Calculated properties

Q: What does r2SCAN+U give for a (010)-oriented surface of triclinic Fe11O12 (P-1) (O termination above Fe4O3)?
A: The surface energy is 0.84 J/m2.

Task: estimate the r2SCAN+rVV10 result for a (100)-oriented surface of tetragonal Sc5Sb4Te (I4/m) (half a plane of ScTe termination above ScSb).
Answer: surface energy 0.91 J/m2

Q: What does r2SCAN give for the (011) surface of CaNi5Si2 (Immm) (ending in half a plane of Ca over Ni)?
A: The surface energy is 1.78 J/m2.

Q: What does r2SCAN give for the (0001) surface of BiTa7O19 (P-6c2) (ending in half a plane of O over O)?
A: The surface energy is 1.59 J/m2.

Task: estimate the r2SCAN+rVV10 result for a (100)-oriented surface of monoclinic copper(II) iodate (Cu(IO3)2) (P21/m) (O termination above I and 4 O).
Answer: surface energy 0.55 J/m2

Q: What does r2SCAN give for a (11-1)-oriented surface of monoclinic NbCaF7 (P21/m) (F termination above 3 F)?
A: The surface energy is 0.25 J/m2.

Q: What does r2SCAN give for a (10-10)-oriented surface of hexagonal WTiZnBa3O9 (P63mc) (half a plane of Ba2Zn2 termination above O)?
A: The surface energy is 0.90 J/m2.

Q: What does r2SCAN+rVV10 give for a (10-11)-oriented surface of hexagonal In2Cs3Br9 (P63/mmc) (Br (out of CsBr) termination above Cs (out of CsBr) and Cs2Br6)?
A: The surface energy is 0.22 J/m2.

Task: estimate the r2SCAN result for a (010)-oriented surface of monoclinic GaCaLiN2 (P21/c) (LiN termination above CaGaN).
Answer: surface energy 1.48 J/m2

Task: estimate the r2SCAN+rVV10 result for a (111)-oriented surface of rock salt europium sulfide (Fm-3m) (half a plane of Eu termination above S).
Answer: surface energy 1.40 J/m2

Task: estimate the r2SCAN result for a (10-10)-oriented surface of hexagonal Ti4Y2Ba6O17 (P63/mmc) (2 O (out of Ba4Ti4O6) termination above 2 O, Ba4Ti4O4 (out of Ba4Ti4O6) and 8 O).
Answer: surface energy 1.46 J/m2

Q: What does r2SCAN give for a (010)-oriented surface of orthorhombic TaSbO4 (Pnna) (half a plane of Sb termination above O)?
A: The surface energy is 0.47 J/m2.

Q: What does r2SCAN give for a (010)-oriented surface of orthorhombic BePd3 (Cmcm) (Pd termination above 2 Pd)?
A: The surface energy is 1.50 J/m2.

Q: What does r2SCAN+rVV10 give for a (10-10)-oriented surface of hexagonal antiperovskite Ba3SbN (P63/mmc) (Sb termination above Ba)?
A: The surface energy is 0.56 J/m2.

Q: What does r2SCAN give for the (010) surface of SrLa2RhO6 (P21/c) (ending in O over O and LaO)?
A: The surface energy is 0.99 J/m2.

Task: estimate the r2SCAN+rVV10 result for the (10-1) surface of YScTe3 (P21/m) (ending in Te over Te and Sc).
Answer: surface energy 0.31 J/m2